Q: What does r²SCAN+rVV10 give for Ba2 Ce1 Li2 Se5 (C2/m, monoclinic)?
A: The hole effective mass at 12° from the c* axis is 0.91 m_0, the hole eff. mass (b direction) is 3.0 m_0 and the m_h at 12° to [100] is 3.7 m_0.

Task: estimate the r²SCAN+rVV10 result for Ca1 Na2 Te4 U1 (P2/m, monoclinic).
Answer: spin polarization of the current 100 %

Q: What does r²SCAN+rVV10 give for C12H2F8N2 (P21/c, monoclinic)?
A: The calculated minimum direct band gap is 1.78 eV.

Task: estimate the r²SCAN+rVV10 result for Au1 Bi2 Sr1 (Cmcm, orthorhombic).
Answer: density of states at the Fermi level 0.31 per eV per atom